Computed values

Formula	Space group	Case	Theory	Result
ordered Ta0.5Nb0.5Se3	P21/m	-	r2SCAN+rVV10	magnetic moment per atom 0.0 Bohr magnetons per atom
LiMg3In2	P4/mmm	-	DFT (PBEsol)	electrical resistivity at 300 K 7 micro-ohm cm
PdTeSe	P213	-	isotropic Eliashberg theory in PBEsol	isotropic Migdal–Eliashberg critical temperature 3.7 K
Sb2Po2Se	R-3m	-	rev-vdW-DF2	average volume per atom 33 A^3/atom
BaNNa3Sr	R3m	-	r2SCAN meta-GGA	theoretical energy band gap 0.0 eV
F8NiPb	P-1	-	HSE06 hybrid DFT	theoretical minimum direct energy gap 3.91 eV
NO3Pa2	P-4m2	-	r2SCAN meta-GGA	average volume per atom 13 A^3/atom
Se2SnTa	P-6m2	-	r2SCAN meta-GGA	D_calc 8.04 g cm⁻³; energy relative to competing phases 28 meV per atom; cohesive energy 4.75 eV/atom; DOS at EF 0.31 per eV per atom
TiMo2	P-3m1	-	r2SCAN meta-GGA	average volume per atom 16 A^3/atom
BaIPo	P4/nmm	-	r2SCAN+rVV10, from the optical spectrum	conduction-electron plasma energy 4.56 eV
RbPt2B2	C2/m	wavelength: 633, thickness: 10	DFT (PBEsol)	b* -11; chroma C* 11; fraction of incident solar radiation absorbed by a flat surface 70 %; visible light transmission (VLT) at 10 nm film thickness 78 %; spectral width of the hyperbolic region 0.85 eV; reflectance difference between polarizations at 633 nm 4 points
Ba2O6TeZn	Fm-3m	-	HSE06 hybrid DFT	average volume per atom 14 A^3/atom